Simulation summary

| crystal | space group | case | method | remark | result |
|---|---|---|---|---|---|
| cubic MnSb2 | Pa-3, cubic | (302)-oriented surface | r²SCAN | - | work function 4.48 eV |
| Ga2TiO2 | C2221 | - | r²SCAN | - | volume 14.2 Å³/atom |
| Ga2MoO5 | Pnnm | - | r²SCAN | - | density 5.18 g/cm³; energy above competing phases 100 meV/atom; cohesive energy 5.18 eV/atom |
| cubic MnCoNiSi | F-43m, cubic | - | r²SCAN | - | volume 11.4 Å³/atom |
| rhombohedral Sc3Nb4FeC8 | R-3m, rhombohedral | - | GGA-PBEsol | - | formation energy -0.44 eV/atom |
| orthorhombic MnBe3 | Pmm2, orthorhombic | - | r²SCAN | - | volume 9.0 Å³/atom |
| cubic MoSi | P2_13, cubic | (210)-oriented surface | r²SCAN | - | surface energy 2.35 J/m2 |
| tetragonal WTcO4 | I4_1md, tetragonal | - | r²SCAN | the magnetic order is undecided | net magnetic moment 0.17 μB/atom |
| rhombohedral Y2Cr2S5 | R-3m, rhombohedral | - | r2SCAN+rVV10 | - | volume 21.4 Å³/atom |
| W3Sn2 | Pmma | - | r²SCAN | - | formation energy 0.09 eV/atom |
| rhombohedral Ni2FeSbO6 | R3, rhombohedral | (0001)-oriented surface | r2SCAN+U | - | surface energy 1.30 J/m2 |
| orthorhombic Ti5W | Cmmm, orthorhombic | - | r²SCAN | - | largest atomic moment 0.93 μB; magnetisation 0.50 T; size of the spin polarisation at Fermi level 18 %; lead of parallel spins over the best other order 18 meV per magnetic atom |
| triclinic Cr2Si5O12 | P-1, triclinic | - | r2SCAN+U | - | density 2.86 g/cm³ |
| rhombohedral BPTeSe3 | R3m, rhombohedral | - | r2SCAN+rVV10 | - | net magnetic moment 0.00 μB/atom |
| tetragonal YBeBO4 | I-4, tetragonal | - | DD-RSH-CAM with spin-orbit coupling | - | calculated band gap 9.44 eV |
| cubic Mn2NbAl | Fm-3m, cubic | - | GGA-PBEsol | - | bulk modulus 208 GPa |
| Ca3Cu4O7 | Cmmm | - | r2SCAN+U | - | net magnetic moment 0.00 μB/atom |
| clinopyroxene ZnSiO3 | - | - | HSE06 | - | calculated least direct gap 5.70 eV |
| La3NiO4 | P-3m1 | - | r²SCAN | - | volume 16.6 Å³/atom |
| MgHgSe2 | I-42d | - | r2SCAN+rVV10 | - | shear modulus 15 GPa; Young's modulus 40 GPa |
| Sc2B | P63/mmc | - | r²SCAN | - | calculated band gap 0.00 eV |
| orthorhombic RbLuPtTeO7 | Ima2, orthorhombic | - | GGA-PBEsol | - | density 8.20 g/cm³; energy above competing phases 70 meV/atom |
| hexagonal Mg3Sb2S | P-6m2, hexagonal | - | rev-vdW-DF2 | - | net magnetic moment 0.00 μB/atom |
| hexagonal Zr3O | P6_3/mcm, hexagonal | - | r²SCAN | - | bulk modulus 133 GPa |